{"compound": "Sr6AlInO2", "space_group": "Fm-3m", "system": "+1.5% biaxial strain in the (001) plane", "method": "r2SCAN", "density [g/cm³]": 4.109, "mean distance to the nearest neighbour [Å]": 2.805, "shortest distance from O to its first shell of neighbours [Å]": 2.547, "longest distance from O to its first shell of neighbours [Å]": 2.634, "strain normal to the (001) plane [%]": -1.822}
{"compound": "Co3MnPd", "space_group": "Imm2, orthorhombic", "method": "PBEsol", "remark": "doubtful", "lattice constant a [Å]": 2.527, "lattice constant b [Å]": 3.465, "lattice constant c [Å]": 12.82, "density [g/cm³]": 10.00, "mean distance to the nearest neighbour [Å]": 2.409, "shortest distance from Mn to its first shell of neighbours [Å]": 2.381}
{"compound": "infinite-layer CaFeO2", "space_group": "P4/mmm, tetragonal", "method": "PBEsol", "remark": "doubtful: two programs disagree under PBEsol", "reflectance at 589 nm [%]": 44.14, "extinction coefficient at 589 nm": 1.624, "extinction coefficient at 193 nm": 0.793}
{"compound": "CSe2", "space_group": "Pa-3, cubic", "method": "rev-vdW-DF2", "volume [Å³/atom]": 17.0}
{"compound": "AgCd2AlSe4", "space_group": "P1", "method": "MS2", "computed band gap [eV]": 0.59}
{"compound": "Al2In3P3Sb2", "space_group": "Imm2, orthorhombic", "system": "+0.5% uniaxial strain along [100]", "method": "PBEsol", "hole mass (harmonic mean over directions) [m_e]": 0.137, "energy relative to the unstrained cell [meV/atom]": 0.169, "uniaxial stress, positive in tension [GPa]": 0.412}
{"compound": "La2Ni2SnSiP2", "space_group": "P4mm", "method": "PBEsol", "volume [Å³/atom]": 20.1}
{"compound": "Cu3La4Rh", "space_group": "Pmm2, orthorhombic", "method": "HSE06", "remark": "without LO-TO splitting", "highest zone-center phonon [cm-1]": 141}
{"compound": "CrMnO8Sb2", "space_group": "Cmmm, orthorhombic", "method": "PET-OMat-S (machine-learned potential)", "volume [Å³/atom]": 11.5}
{"compound": "BaPd2Sb2", "space_group": "I4/mmm, tetragonal", "method": "MACE-MPA-0 (machine-learned potential)", "volume [Å³/atom]": 25.4}
{"compound": "Ag3FO4S", "space_group": "P-43m, cubic", "system": "-2.4% biaxial strain in the (001) plane", "method": "LDA", "electron effective mass [m_e]": 0.40}
{"compound": "C2CoLa", "space_group": "P4/nmm, tetragonal", "method": "r2SCAN", "reflectance at 589 nm [%]": 53.14, "refractive index at 589 nm": 2.827, "extinction coefficient at 589 nm": 3.080, "refractive index at 193 nm": 1.974, "extinction coefficient at 193 nm": 1.551}
{"compound": "AlB3N2As2", "space_group": "Pmm2", "method": "PET-MAD-S 1.6+D3(BJ) (machine-learned potential)", "volume [Å³/atom]": 14.4}
{"compound": "BiIn2Pd4SbZr4", "space_group": "I-4, tetragonal", "system": "+0.5% biaxial strain in the (001) plane", "method": "PBEsol", "volume [Å³/atom]": 21.4}
{"compound": "BaSbTe2F", "space_group": "P4/mmm", "method": "HSE06", "remark": "doubtful: it includes the strain energy of another functional's geometry", "formation energy [eV/atom]": -1.39}
{"compound": "C4Br4S3", "space_group": "P-1", "system": "at 3 GPa", "method": "r2SCAN+D3(BJ)", "volume [Å³/atom]": 19.6}
{"compound": "N5Y4Zr", "space_group": "I4/m, tetragonal", "method": "PET-MAD-S 1.6 (machine-learned potential)", "volume [Å³/atom]": 14.2}
{"compound": "Br6Ca6O2S", "space_group": "P-31m, trigonal", "method": "HSE06+D3(BJ)", "volume [Å³/atom]": 23.8}
{"compound": "Co4Ni3Ga", "space_group": "I4/mmm", "method": "MS-PBEl", "density of states within about 0.2 eV of the Fermi level [states/eV per atom]": 0.681, "spin polarisation near the Fermi level [%]": -47.13, "largest spin moment on one atom [μB]": 1.789}
{"compound": "Cl6CuNiTl2", "space_group": "P-3m1, trigonal", "method": "PET-OMat-S (machine-learned potential)", "volume [Å³/atom]": 24.8}
{"compound": "GeSe2", "space_group": "P4_12_12, tetragonal", "method": "r2SCAN", "formation energy [eV/atom]": -0.25, "lab value": "GeSe2 (phase not stated): formation enthalpy = -0.322 eV/atom (single crystal, 298.15 K, mean of two discrepant calorimetric methods, uncertainty 12 kJ/mol, fluorine combustion)"}
{"compound": "CFe2V", "space_group": "Pna2_1, orthorhombic", "method": "SevenNet-0 (machine-learned potential)", "volume [Å³/atom]": 10.0}
{"compound": "C6H12Bi2O8", "space_group": "P-1", "method": "MS1", "remark": "doubtful: it includes the strain energy of another functional's geometry", "formation energy [eV/atom]": -0.51}
{"compound": "C6H12Se2", "space_group": "P-1, triclinic", "system": "at 0.5 GPa", "method": "r2SCAN+D3(BJ)-ATM", "remark": "doubtful", "hole mass (harmonic mean over directions) [m_e]": 3.837}